Computed values

* Ru2 Si3 W1 Zr3(010) (space group Amm2), 17.8 Å thick film: DFT-r2SCAN (remark: doubtful: it includes the strain energy of another functional's geometry) γ_surf 2.6 J m-2
* MnP (space group Pnma), (100) surface, 7.7 Å film: DFT-PBE (remark: doubtful: it includes the strain energy of another functional's geometry) γ_surf 2.4 J m-2
* In2 N3 Y1(001) (space group Immm), 10.0 Å thick film: DFT-PBEsol (remark: doubtful: it includes the strain energy of another functional's geometry) γ_surf 2.2 J m-2
* Al2PSb (space group R3m), (11-20) surface, 6.2 Å film: DFT-PBEsol γ_surf 0.7 J m-2
* hcp cadmium(10-10), 12.7 Å thick film: PBE+D3 (remark: doubtful) γ_surf 0.6 J m-2; vs experiment: Cd (phase not stated): mean surface energy = 0.67 J/m² (573 K)
* Co4 Fe1(100) (space group C2/m), 7.1 Å thick film: PET-OMat-S (machine-learned potential) γ_surf 2.5 J m-2
* zinc tin nitride(100) (space group Pca21), 8.9 Å thick film: DFT-PBE γ_surf 1.1 J m-2
* Sn2CGe (space group P63mc), (10-10) surface, 13.5 Å film: DFT-PBEsol γ_surf 0.5 J m-2
* ZnPbNP (space group P3m1), (11-20) surface, 3.8 Å film: SevenNet-l3i5 (machine-learned potential) γ_surf 0.3 J m-2
* magnesium tantalate(100) (space group P42/mnm), 4.7 Å thick film: PET-MAD-S 1.6 (machine-learned potential) γ_surf 1.2 J m-2
* ordered Hf0.5Ti1.5N(010) (space group Amm2), 13.9 Å thick film: PET-OMAD-S (machine-learned potential) γ_surf 2.0 J m-2
* C2 Hf1 Si1(11-20) (space group R3m), 4.9 Å thick film: DFT (LDA) (remark: doubtful: it includes the strain energy of another functional's geometry) γ_surf 2.2 J m-2
* AgCu2Al3 (space group C2), (100) surface, 6.8 Å film: EAM (force field) γ_surf 1.2 J m-2
* Bi1 Sb1 Yb1(010) (space group Amm2), 9.1 Å thick film: DFT-r2SCAN (remark: doubtful: it includes the strain energy of another functional's geometry) γ_surf 0.8 J m-2
* Li2 Nb1 O6 Ta1(11-20) (space group R-3), 5.2 Å thick film: SevenNet-0 (machine-learned potential) (remark: doubtful: the cells may differ in a second way, such as a distortion that only some of them made, so their differences needn't come from the stated change) γ_surf 0.7 J m-2
* Al1 B1 Be1(110) (space group F-43m), 3.5 Å thick film: PBE+D3(BJ) (remark: doubtful: it includes the strain energy of another functional's geometry) γ_surf 2.2 J m-2